Computed values

Calculations on CaMgPH (R-3m) (+2% biaxial strain in the (0001) plane, other dimensions held) with HSE06 yield a calculated band gap of 2.09 eV.